Calculated properties

Within rev-vdW-DF2, a freestanding sheet of iron(II) chloride in R3̄m, #166 (layer count 4) is found to have a ⟨dNN⟩ of 2.449 Å, a thickness t measured between outermost atomic centres of 20.52 Å and a mean interlayer distance of 5.898 Å.

Neutral Cd_Mg in MgCdZnO₃ in P3m1, #156 (24-site supercell) was studied in HSE06@PBE, where its theoretical largest spacing between adjacent energy levels near the Fermi level equals 1.788 eV and its theoretical energy separation between the highest filled and lowest empty states equals 1.788 eV.

Within LDA, the (010) surface of Li2GaAlO4 in C2/m (4.3 Å film) is found to have a theoretical smallest direct gap of 1.872 eV.

Within PBEsol, In₃GaSb₃N in Pm, #6 is found to have a ρ of 6.064 g/cm3, a ⟨dNN⟩ of 2.408 Å, a unit cell dimension a of 6.867 Å, a lattice parameter b of 4.185 Å, a c-axis lattice parameter of 7.562 Å and a conventional unit cell angle β of 90.34 deg.

TiSnS2Se2 in C2/m was studied in PBE+D3(BJ), where its volume equals 22.1 A^3/atom.

Cd2SeTe in R3m was studied in PET-OMat-S (machine-learned potential), where its volume equals 33.1 A^3/atom.

Within MACE-MPA-0 (machine-learned potential), Mn₂CoNiP₂ in Pmn2₁, #31 (remark: without LO-TO splitting) is found to have a top zone-centre optical mode of 404 cm⁻¹.

Within PBE, the (100) YSc₂InN₄ surface in I4̄m2, #119 (d_slab = 4.6 Å) (remark: doubtful: it includes the strain energy of another functional's geometry) is found to have an E_surf of 0.88 J/m2.